Compound & System & Theory & Remark & Bader charge of Cl (ground state) [e] & Bader charge of Cl (with the core hole, counting its charge) [e] & Adsorbate's gain of Bader electrons with the core hole (which overstates the charge transfer) \\
\hline
(101) surface of α-cristobalite SiO$_{2}$ with a single-silanol density of 4.9 nm⁻² & Cl atom (in Cl2H2O2V; bonded to V) of the adsorbed product of the step O-VOCl2* + H2O → O-VCl2(OH)2* (earlier: VOCl3 binds at O-H and loses Cl as HCl), surface concentration Γ = 0.61 nm⁻² & r2SCAN on r2SCAN+rVV10 geometries & the product may have lower forms & -0.38 & 0.16 & 0.23 \\